With HSEsol, we obtain for tetragonal Li$_2$BaAs$_2$ (P4/mmm, tetragonal) a volume per atom of 22.4 Å³/atom.
With r²SCAN, we obtain for cubic CsInF$_3$ (Fm-3m, cubic) a volume per atom of 20.7 Å³/atom.
Calculations on tetragonal LiPdH (P4/mmm, tetragonal) with r²SCAN yield a volume per atom of 10.0 Å³/atom.
With r²SCAN, we obtain for monoclinic LiAuS$_2$ (C2/m, monoclinic) a volume per atom of 19.4 Å³/atom.